Simulation summary

Pd₂Co₃ [P4/mmm]
functional: EAM (force field)
elastic constant C44: 96.45 GPa
Poisson's ratio (Hill average): 0.352
longitudinal speed of sound in a polycrystal: 5.167 km/s
transverse speed of sound in a polycrystal: 2.470 km/s
elastic Debye temperature: 353.7 K

ScMn2Ge4 [I4/mmm]
functional: r²SCAN
remark: doubtful: the cell is unstable against strain in DFT
elastic constant C11: 87.03 GPa
elastic constant C12: 113.7 GPa
elastic constant C13: 23.28 GPa
elastic constant C33: 121.8 GPa
elastic constant C44: -18.45 GPa

In3AlN2P2 [Pmm2]
functional: GGA-PBEsol
density of states within about 0.2 eV of the Fermi level: 0.098 states/eV per atom

ScSmSi [I4/mmm]
functional: GGA-PBEsol
calculated band gap: 0.00 eV

SnS₂, freestanding sheet
functional: LDA
mean electron mass: 0.36 m_e

ReSnSSe₃ [Pm]
functional: rVV10
net moment: 0.17 μB/atom

Fe6Cu3PdNi2 [P4/mmm], -2.25% biaxial strain in the (001) plane
functional: HISS
calculated band gap: 0.00 eV

ordered W₀.₅Mo₀.₅S₀.₅Se₁.₅ [P2₁/m], pressurized to 0.5 GPa
functional: GW (G0W0@PBE)
calculated band gap: 1.20 eV

Ga₃Al₃S₆TeSe₂ [Cm], (001)-plane biaxial strain: +3%, cell clamped out of plane
functional: BLYP+D3(BJ)
hole mass (harmonic mean over directions): 0.892 m_e

In₇PAs₆ [R3m]
functional: LDA
remark: doubtful: it includes the strain energy of another functional's geometry
energy of formation: -0.19 eV/atom

SnMn₃ [Fm-3m], -4.5% axial strain in the [001] direction
functional: GGA-PBEsol
remark: not the ground state; doubtful
net moment: 0.25 μB/atom

Bi2InS4I [C2/m]
functional: HSE
calculated band gap: 2.06 eV

Fe2Pd3Pt2Ni [Amm2], -4.5% uniaxial strain along [010]
functional: LDA
density of states within about 0.2 eV of the Fermi level: 1.057 states/eV per atom
spin polarisation near the Fermi level: -30.97 %
largest spin moment on one atom: 2.765 μB

PbAl₂GaLa₂ [P-6m2]
functional: PET-MAD-S 1.6 (machine-learned potential)
volume: 25.9 Å³/atom

ordered Ti₂InSn₂.₅Ge₀.₅ [Cm]
functional: GGA-PBEsol
energy of formation: -0.26 eV/atom

Hf4MoGa [P4/mcc]
functional: vdW-DF-cx
density of states within about 0.4 eV of the Fermi level: 0.966 states/eV per atom